Calculated properties

When Si–Cl bond cleavage by F⁻ in Si(SiH3)3–Cl (a cluster model of halogen-etched silicon) in aqueous solution (1 extra explicit H2O, 1 M etchant, associative mechanism) is calculated with ωB97M-V/C-PCM//B3LYP-D4 (remark: this method missed its lab check; no saddle was found, so a constrained structure stands in for it; with so few waters the separated reactants lie too high, so the etchant seems too reactive), the relative Gibbs energy of TS1 (Si-F formation, 25 °C, separated reactants taken as zero) is 26.2 kJ mol⁻¹ and the Gibbs energy of the Si–Cl cleavage transition state (TS2) at 25 °C measured from the reactants at infinite separation is -75.4 kJ mol⁻¹. We ran r2SCAN+rVV10 on the etch step (*Si)2(*SiF)Si• + SF4(g) → (*Si)2(*SiF)SiF + SF3(g) (the dangling bond taking F from SF4) on silicon (100) surface in the 2×1 reconstruction with one fluorine atom at each end of every dimer (cell area 1.18 nm²) (remark: a structure isn't fully relaxed) and found that its new Si-F bond length in the product is 1.60 Å. When gaseous CoCl2(PMe3) (name: dichloro(trimethylphosphine)cobalt) is calculated with G0W0@ωB97X-D3(BJ)//ωB97X-D3(BJ) (remark: not checked against measurements), the vertical ionization energy from occupied level 7 (counted from the HOMO, degenerate levels as one) is 10.8 eV, the vertical ionization energy from occupied level 8 (counted from the HOMO, degenerate levels as one) is 10.9 eV, the vertical ionization energy from occupied level 9 (counted from the HOMO, degenerate levels as one) is 11.0 eV, the vertical ionization energy from occupied level 10 (counted from the HOMO, degenerate levels as one) is 11.0 eV, the vertical ionization energy from occupied level 11 (counted from the HOMO, degenerate levels as one) is 11.2 eV and the vertical ionization energy from occupied level 12 (counted from the HOMO, degenerate levels as one) is 11.4 eV. When the lithium–iron complex (Li_{i}–Fe_{Ga}) in α-GaN (charge 0, spin 2, about Cs symmetry, nucleus: Ga with 4 N at 1.92 to 1.95 Å, 3.01 Å from the atom with the most spin) is calculated with DFT-HSE06 (remark: the isotropic part lacks core polarization), the ⁶⁹Ga isotropic hyperfine coupling is 8.17 MHz and the b(⁶⁹Ga) (axial hf term, A∥ = a + 2b) is 0.77 MHz. When adsorbed ScBr2 on Sc–Si-terminated ScSi(010) (lattice constants ordered c < a < b) is calculated with r2SCAN+rVV10//rev-vdW-DF2 (remark: the same calculation in rev-vdW-DF2 missed its lab check), the formation energy w.r.t. Sc(s) + HBr(g) + H2(g) is -5.64 eV. When 2H-WSe2:Os (P63/mmc, [Os] = 6.7×10²⁰ cm⁻³, 4.17% of W sites) (bulk, supercell with neutral dopants, fixed undoped r2SCAN+rVV10 lattice, Wyckoff site symmetry mm2, spin-orbit coupling omitted) is calculated with TASK on r2SCAN+rVV10 geometries (remark: not checked against measurements), the relative conduction band velocity at EF assuming one electron per dopant (doped over undoped, with the dopant-array band-folding correction) is 1.02, the unfolded conduction-band spectral weight at the Fermi level expected for one electron per dopant is 64 %, the contribution of osmium orbitals to the conduction band at the hypothetical Fermi surface for one electron per dopant is 4.4 % and the conduction-band character from the original atom on the dopant site before substitution, at the one-electron-per-dopant Fermi level is 3.2 %. When an O atom (neighbours Ga at 1.84 Å (which has 4 O), Ga at 1.89 Å (3 O), Zn at 2.05 Å (4 O); 2.44 Å from the defect) at an O vacancy (charge 0; the missing O was bonded to 2 Ga and 1 Zn; nearest metals Ga at 1.4 Å, Ga at 1.7 Å, Zn at 2.1 Å, Ga at 3.5 Å and Ga at 3.8 Å) in a-GaZnO (Ga:Zn = 2:1) is calculated with LAK on r2SCAN geometries (remark: such values missed their lab check; a learned potential made the glass), the ¹⁷O QCC (C_Q) is -5.56 MHz and the quadrupolar asymmetry parameter ηQ is 0.59. We ran DFT-r2SCAN on a fluorine-on-tellurium substitution (F_{Te}) in zinc-blende CdTe (net magnetization 1 μB (q = 0), 0 μB (q = -1)) (remark: one charge is never the lowest (negative U); it has rearranged away from the named sites; one vibration describes it poorly; such values missed their lab check) and found that its dimensionless Huang–Rhys coupling constant S for the defect relaxing in charge state 0 from its charge -1 geometry is 61, its ħΩ (charge 0, 0/-1 configuration coordinate) is 7 meV, its dimensionless Huang–Rhys coupling constant S for the defect relaxing in charge state -1 from its charge 0 geometry is 50, its ħΩ (charge -1, 0/-1 configuration coordinate) is 12 meV and its spectral width of the emission at T = 0 K (h⁺ capture, initial q = -1) is 0.12 eV. We ran DFT-r2SCAN on the bound N–vacancy pair, with the vacancy on the C site, in molybdenum carbide Mo2C in Pbcn (N adjacent to 6 Mo) (remark: rough, from a coarse k-mesh) and found that its defect relaxation volume is -0.2 Å3. When the band of the O-H stretch of OH bonded to In and Zr (mixed with the O-H stretch of OH bonded to Ga; one mode per cell) at the reacting site after the step O-ZrCl3* + H2O → O-ZrCl2(OH)* + HCl (earlier: ZrCl4 binds at O-H and loses Cl as HCl) on amorphous InGaZnO4 slab bearing 6.9 OH per square nanometer of surface (1.2 nm² surface cell) is calculated with r2SCAN+rVV10 (remark: not checked against measurements; one small patch, and a learned potential made the glass; other bonds also changed, which the equation doesn't show; the product may have lower forms), the IIR per cell (E ⊥ surface) is 3.2 km/mol. When Mn on Si's site in Si2N2O in Cmc21 (charge +1, spin 1, about C1 symmetry, nucleus: N with 1 Mn at 1.76 Å and 2 Si at 1.76 Å, 1.76 Å from the atom with the most spin, the higher in isotropic coupling's size of 2 such) is calculated with DFT-HSE06 (remark: the sign means little, as η is near 1), the ¹⁴N NQCC is 1.75 MHz and the electric field gradient asymmetry parameter is 0.92. When the band of the C-H stretch of CH3 bonded to C (the higher in wavenumber of 2 such; one mode per cell) at the reacting site before the step Et* + H* → C2H6 (earlier: C2H6 dissociates at a bond to H) on bare molybdenum (110) substrate (1.1 nm² surface cell) is calculated with r2SCAN+rVV10, the average interatomic distance in the bonds that stretch is 1.092 Å and the interatomic force constant along the bond axis, from the Cartesian Hessian is 30.4 eV/Å².